Simulation summary

compound; case; functional; remark; result
bare W(110); "reaction SiH3(NiPr2) → SiH3* + NiPr2* (SiH3(NiPr2) = (diisopropylamino)silane) at a full inhibitor layer of butanethiol (bound by BuSH → C4H9S* + ½ H2; 6.1 per nm²), less one molecule per cell,, 1.48 nm² cell, gas at 10 Pa"; transition-state theory on optB88-vdW//r2SCAN+rVV10; "not checked against measurements; from a constrained structure, not a true saddle; the final products' energy is unknown; the reference layer relaxed to a lower form; with estimated vibrations"; "log10 of the net rate per site in s⁻¹ at 150 °C, for this reaction in the absence of competing ones -47.5; log10 of the net rate per site in s⁻¹ at 250 °C, for this reaction in the absence of competing ones -38.7; log10 of the net rate per site in s⁻¹ at 350 °C, for this reaction in the absence of competing ones -32.8"
Ru(0001), with a quarter layer of O in hcp hollows (2×2); "HfCl4 adsorbed on a full inhibitor layer of aniline (bound by aniline → C6H6N* + ½ H2; 4.0 per nm²), less one molecule per cell,, 1.76 nm² cell"; transition-state theory on r2SCAN+rVV10; "not checked against measurements; with estimated vibrations"; "Arrhenius parameter Ea of molecular desorption at 250 °C 2.14 eV; log10 of the pre-exponential factor for molecular desorption in s⁻¹ at 250 °C 17.3; log10 of the molecular desorption rate constant in s⁻¹ at 150 °C -8.3; log10 of the molecular desorption rate constant in s⁻¹ at 250 °C -3.4; log10 of the molecular desorption rate constant in s⁻¹ at 350 °C -0.1"
clean (110) facet of Mo; "MoO2Cl2 adsorbed on a full inhibitor layer of butyltrihydroxysilane (bound by Si(nBu)(OH)3 → SiC4H11O3* + ½ H2; 5.2 per nm²), surface cell area 1.54 nm²"; r2SCAN+rVV10; "the adsorbed precursor is ionized, so this holds only at about one per cell; the reference layer relaxed to a lower form"; "smallest separation between an Mo atom of the molecule and an H atom of an inhibitor 3.10 Å; z(Mo, precursor) − z(top heavy atom, undisturbed layer) 1.6 Å; net charge of the adsorbed molecule by Bader charge analysis -0.41 e"
amorphous HfO2 with 6.7×10¹⁴ OH/cm²; "reaction [CHO2]* + Hf(NMe2)4 → NMe2* + [CHO2]Hf(NMe2)3* (Hf(NMe2)4 = tetrakis(dimethylamido)hafnium) at a full inhibitor layer of HCOOH (bound by HCOOH + OH* → CHO2* + H2O; 6.7 per nm²), less one molecule per cell,, surface cell area 1.19 nm²"; HSE06-D3(BJ)//r2SCAN+rVV10; "not checked against measurements; from a constrained structure, not a true saddle; one patch of a glass that a learned potential made"; ETS relative to the separated reactants -1.11 eV
methylated amorphous SiO2 (a model of SiOCH), with 2.8 Si-CH3 and 1.4 OH per nm²; "reaction O-H* + AlH3(NMe3) → O-AlH2(NMe3)* + H2 (AlH3(NMe3) = trihydrido(trimethylamine)aluminium) at a full inhibitor layer of (dimethylamino)trimethylsilane (bound by SiMe3(NMe2) + H* → SiC3H9* + C2H7N; 0.7 per nm²), 1.45 nm² cell, gas at 10 Pa"; transition-state theory on ωB97M-V//r2SCAN+rVV10; "not checked against measurements; one patch of a glass that a learned potential made; the slab may have a lower form; with estimated vibrations"; log10 k_fwd (k_fwd in s⁻¹, adsorbed reactant) at 250 °C -2.4
bare tetragonal W2N(001), of the β-Mo2N type; reaction Ru(tmm)(CO)3 → Ru(tmm)(CO)2* + CO* (Ru(tmm)(CO)3 = tricarbonyl(trimethylenemethane)ruthenium), 1.46 nm² cell; optB88-vdW//r2SCAN+rVV10; "not checked against measurements; its electronic state is in doubt; the slab has a lower form"; energy of the adsorbed products relative to the separated reactants -4.55 eV
bare (100) face of TiN; "reaction Ru(EtCp)2 → C14H17Ru* + H* (by C-H scission, on the surface's metal atoms; Ru(EtCp)2 = bis(ethylcyclopentadienyl)ruthenium) at a full inhibitor layer of p-toluidine (bound by toluidine → C7H8N* + ½ H2; 5.6 per nm²), surface cell area 1.78 nm², p = 10 Pa"; transition-state theory on r2SCAN+rVV10; "not checked against measurements; a surface atom is drawn up, over an unknown barrier; from a constrained structure, not a true saddle; its electronic state is in doubt; the final products' energy is unknown; with estimated vibrations"; "log10 of the net rate per site in s⁻¹ at 150 °C, for this reaction in the absence of competing ones -78.5; log10 of the net rate per site in s⁻¹ at 250 °C, for this reaction in the absence of competing ones -63.6; log10 of the net rate per site in s⁻¹ at 350 °C, for this reaction in the absence of competing ones -53.5"
bare (100) face of TiC; reaction RuO4 → RuO2* + O* + O*, surface cell area 1.21 nm²; rev-vdW-DF2//r2SCAN+rVV10; "r2SCAN+rVV10 missed its lab check on barriers; a structure isn't fully relaxed; its electronic state is in doubt; the path was followed in a higher electronic state"; "activation barrier from the adsorbed state 1.04 eV; ETS relative to the separated reactants -2.88 eV; max ΔE‡ from a minimum on the path 1.32 eV"